| compound | space group | case | functional | remark | result |
|---|---|---|---|---|---|
| Ag8 Au2 Zn1 | C2/m | - | r²SCAN+SOC | - | density of states within about 0.4 eV of the Fermi level 0.257 states/eV per atom |
| N3 Nb2 Ta1 | Imm2 | O on the N site (site 4 of 4), 1 in every 12 substituted | SG4 | - | density of states within about 0.4 eV of the Fermi level 0.138 states/eV per atom |
| C3 N1 Ti2 V2 | R-3m | Sn on the vanadium site, 1 in every 8 substituted | BEEF-vdW | - | density of states within about 0.4 eV of the Fermi level 0.454 states/eV per atom |
| Cr3Si-type Mo<sub>3</sub>Pt | - | - | SCAN+rVV10 | - | density of states within about 0.4 eV of the Fermi level 1.005 states/eV per atom |
| Nb1 Rh1 | P2/m | Au on the Rh site (site 2 of 2), 1 in every 12 substituted | r2SCAN meta-GGA | - | density of states within about 0.4 eV of the Fermi level 0.865 states/eV per atom |
| Se1 Te7 V3 W1 | Cm | - | r2SCAN meta-GGA | - | density of states within about 0.4 eV of the Fermi level 0.272 states/eV per atom; spin polarisation near the Fermi level 33.41 %; largest spin moment on one atom 1.262 μB |
| Bi2 Ir1 Sc4 | C2/c | Pt on the Ir site, 1 in every 4 substituted | DFT-LDA | - | density of states within about 0.4 eV of the Fermi level 0.708 states/eV per atom |
| Pt4SSe5Te2 | P3m1 | P substituting for Se (site 1 of 5), 1 in 15 | OFR2 | - | density of states within about 0.4 eV of the Fermi level 0.284 states/eV per atom |
| As1 Au1 Zr4 | P4/mcc | Sc on the Zr site, 1 in every 16 substituted | r²SCAN+D3(BJ) | - | density of states within about 0.4 eV of the Fermi level 0.753 states/eV per atom |
| Al7 Sr3 Zn2 | C2/m | neutral Al vacancy (7-fold site), 36-atom simulation cell | optB88-vdW | - | density of states within about 0.4 eV of the Fermi level 0.391 states/eV per atom |
| Se2 Te2 Ti1 Zr1 | P3m1 | neutral Te vacancy (next to 3 Zr), 24-atom simulation cell | HSE06+D3(BJ) | - | density of states within about 0.4 eV of the Fermi level 0.355 states/eV per atom |
| Ga5 Ti3 | Pmmm | - | N12 | - | density of states within about 0.4 eV of the Fermi level 0.550 states/eV per atom |
| Ti2Se3 | P21/m | neutral Ti interstitial, 30-atom cell | GFN1-xTB (tight binding) | doubtful: it relaxed to a cell whose proportions differ from the given one's by over 8% | density of states within about 0.4 eV of the Fermi level 2.942 states/eV per atom |
| A15 tantalum | - | - | vdW-DF-cx | - | density of states within about 0.4 eV of the Fermi level 1.098 states/eV per atom |
| Nb3V3CoRh | R3 | - | HSE06 hybrid DFT | - | density of states within about 0.4 eV of the Fermi level 0.595 states/eV per atom; shear modulus (Hill average) 100.6 GPa; Young's modulus (Hill average) 262.7 GPa; highest zone-centre vibration of the computed cell 349.4 cm⁻¹; energy of mixing from Nb6CoRh and V6CoRh in the Pm-3 structure 49.35 meV/atom; Poisson's ratio (Hill average) 0.306 |
| Ca2 Hf1 P3 Pt7 | F222 | - | AM05 | - | density of states within about 0.4 eV of the Fermi level 0.337 states/eV per atom |
| AlB2-type tantalum diboride | P6/mmm | Ca on the Ta site, 1 in every 24 substituted | HISS | - | density of states within about 0.4 eV of the Fermi level 0.235 states/eV per atom |
| La1 N4 Ta2 | Cmcm | Lu on the La site, 1 in every 6 substituted | BEEF-vdW | - | density of states within about 0.4 eV of the Fermi level 0.175 states/eV per atom |
| MgRh2BiO6 | R3 | N substituting for O (3-fold site), 1 in 24 | HSE06 hybrid DFT | doubtful: the cells may differ in a second way, such as a distortion that only some of them made, so their differences needn't come from the stated change | density of states within about 0.4 eV of the Fermi level 0.123 states/eV per atom |
| Au3 Cu9 Pd2 | I4/mmm | - | r2SCAN meta-GGA | - | density of states within about 0.4 eV of the Fermi level 0.283 states/eV per atom |
| B4 Ir3 Zr1 | P6<sub>3</sub>/m | O on the B site (6-fold site), 1 in every 16 substituted | r2SCAN meta-GGA | - | density of states within about 0.4 eV of the Fermi level 0.217 states/eV per atom |
| Nb1 Ru6 Ti1 | P4/mmm | neutral Ti-on-Ru antisite (next to 8 Ru and 4 Ti), 32-atom simulation cell | HSE06 hybrid DFT | - | density of states within about 0.4 eV of the Fermi level 0.863 states/eV per atom |
| Al5 Ti1 | C2/m | - | DFT (PBEsol) | - | density of states within about 0.4 eV of the Fermi level 0.641 states/eV per atom |
| Au3 In1 N4 Sr4 | I4mm | - | rMS-RPBEl | - | density of states within about 0.4 eV of the Fermi level 0.687 states/eV per atom |
| Mg6In2N | P4/mmm | Al substituting for In, 1 in 8 | OFR2 | - | density of states within about 0.4 eV of the Fermi level 0.322 states/eV per atom |
| WV2O6 | P42/mnm | Cd substituting for W, 1 in 4 | MS-B86bl | - | density of states within about 0.4 eV of the Fermi level 0.306 states/eV per atom; spin polarisation near the Fermi level 93.11 %; net spin moment of the cell 12 μB; largest spin moment on one atom 1.632 μB |
| MgNiSi | P4/nmm | Cu substituting for Ni, 1 in 8 | DFT (PBEsol) | - | density of states within about 0.4 eV of the Fermi level 0.478 states/eV per atom |
| S3 Se5 Ta2 W2 | P3m1 | - | r²SCAN+SOC | - | density of states within about 0.4 eV of the Fermi level 0.315 states/eV per atom |
| Ti5Fe4Ga | P4/mmm | - | DFT (PBEsol) | - | density of states within about 0.4 eV of the Fermi level 0.707 states/eV per atom |
| Al4 Co3 Rh1 | P4/mmm | neutral Co vacancy (site 1 of 2), 32-atom simulation cell | DFT (PBEsol) | doubtful | density of states within about 0.4 eV of the Fermi level 0.447 states/eV per atom; spin polarisation near the Fermi level 1.18 %; net spin moment of the cell 0.479 μB |
| As3 B2 In3 P2 | Cm | Sb on the P site (3-fold site), 1 in every 6 substituted | HSE06 hybrid DFT | - | density of states within about 0.4 eV of the Fermi level 0.012 states/eV per atom |
| Rh2 W1 | Fmmm | - | r²SCAN+SOC | - | density of states within about 0.4 eV of the Fermi level 0.746 states/eV per atom |